First-principles data

r2SCAN run on AsBaBiPd2 in P21/m, monoclinic finished: wavelength of the reflectance dip = 460 nm, reflectance at the dip = 28 %
r²SCAN+U+rVV10 run on CoCuO4Tl2 in Fddd, orthorhombic finished: NN Co–O separation = 1.82 Å, NN Cu–O separation = 1.82 Å, NN Tl–O separation = 2.39 Å
r²SCAN+rVV10 run on KAg3Te2 in C2/m finished: NN Ag–Te separation = 2.74 Å, NN K–Te separation = 3.56 Å
r2SCAN run on Co6GeMn5 in Immm, orthorhombic finished: enthalpy of formation = -0.2 eV/atom
r2SCAN run on SrB4O7 in Pmn21 finished: 2p-projected electron count per B site in the occupied bands = 1.1, centre of gravity of the occupied B 2p states with respect to the top of the valence band = -5.84 eV, 2p-projected electron count per O site in the occupied bands = 4.9, centre of gravity of the occupied O 2p states with respect to the top of the valence band = -3.35 eV
r²SCAN+U+rVV10 run on Cl8Fe2Pt in C2/m, monoclinic finished: average Fe Bader charge = 1.59 e, average Pt Bader charge = 0.64 e, average Cl Bader charge = -0.48 e
r2SCAN run on AlBaSiZn2 in I4mm, tetragonal finished: product of resistivity and electron mean free path along the least favourable axis = 25.4 ×10⁻¹⁶ Ω m²
r2SCAN run on BrCa2NiO3 in P4/nmm, tetragonal finished: Curie temperature = 212 K, T_ord (mean field) = 323 K, Weiss temperature = 323 K, magnon bandwidth W = 249 meV
HSE06 run on CaO8PuV2 in I-4m2, tetragonal finished: calculated band gap = 3.3 eV
HSE06 run on C28H22N4 in P-1, triclinic finished: calculated direct band gap = 2.61 eV, calculated band gap including spin-orbit coupling = 2.59 eV
r2SCAN run on Cd3O10Se3 in P21, monoclinic finished: E_above_hull = 0.0 meV/atom, energy of cohesion = 3.53 eV/atom, mass density = 5.30 g/cm3
r2SCAN run on AsSb2Sc6Se3 in C2/m, monoclinic finished: average imaginary part of the interband relative permittivity (800–2500 nm) = 9.3
r²SCAN+rVV10 run on CoFeLa2 in R3m, rhombohedral finished: Fe atomic magnetic moment μ(Fe) = 2.42 μB, Co atomic magnetic moment μ(Co) = 1.35 μB
r2SCAN run on Ga3Hf3Ti2 in P63/mcm, hexagonal finished: zz component of the Hf electric-field-gradient tensor in its principal axis system = -12.1 ×10²¹ V/m², Hf quadrupolar asymmetry parameter ηQ = 0.44, absolute value of eQV_zz/h at the hafnium nucleus = 985 MHz, highest Hf NQR frequency = 207 MHz, zz component of the Ti electric-field-gradient tensor in its principal axis system = -2.11 ×10²¹ V/m², Ti quadrupolar asymmetry parameter ηQ = 0.00
r²SCAN+rVV10 run on As2La4PTe in P2/m, monoclinic finished: C44 = 58.3 GPa, C55 = 58.7 GPa, C66 = 42.7 GPa, C15 = -21.8 GPa, C25 = 21.2 GPa, C35 = -0.2 GPa
r2SCAN run on AsGeTa in P4/nmm, tetragonal finished: closest Ge–Ge contact distance = 2.54 Å, NN Ta–As separation = 2.73 Å
r2SCAN run on Ba2MoO5 in I4mm, tetragonal finished: volume per atom = 18 Å3/atom
r²SCAN+rVV10 run on Ag2MnTe6V2 in C2/m, monoclinic finished: calculated band gap including spin-orbit coupling = 0.00 eV
r²SCAN+rVV10 run on C11H14BrKN4O2Pt in C2/m finished: energy separation between the two highest valence bands = 0.07 eV
HSE06 run on Cu3ErO8Pb2Sr2 in P4/mmm, tetragonal (remark: 4f levels left out) finished: calculated direct band gap = 2.20 eV, calculated band gap including spin-orbit coupling = 2.16 eV
r2SCAN run on BaIrLaO6 in P312, trigonal finished: volume per atom = 17 Å3/atom
r²SCAN+rVV10 run on AlO3Sb in R-3, rhombohedral finished: 3p-projected electron count per Al site in the occupied bands = 0.7, centre of gravity of the occupied Al 3p states with respect to the top of the valence band = -4.47 eV, 5s-projected electron count per Sb site in the occupied bands = 1.4, centre of gravity of the occupied Sb 5s states with respect to the top of the valence band = -6.57 eV, 5p-projected electron count per Sb site in the occupied bands = 1.6, centre of gravity of the occupied Sb 5p states with respect to the top of the valence band = -3.66 eV
r2SCAN run on Mg5In2 in Cmcm finished: plasma frequency = 6.23 eV, √⟨v_F²⟩ = 9.70 ×10⁵ m/s, resistivity–mean free path product (ρλ) = 13.7 ×10⁻¹⁶ Ω m², minimum unscreened plasma frequency = 5.14 eV, ωp,max = 6.78 eV, ρ × λ (best axis) = 11.8 ×10⁻¹⁶ Ω m²
HSE06 run on SrAg2F6 in Cmcm finished: calculated band gap = 3.0 eV